DFT results

We ran rev-vdW-DF2 on MnTe [Cmcm] (under uniaxial strain of -2.4% in the [010] direction) and found that its magnetic moment is 0.00 μB/atom.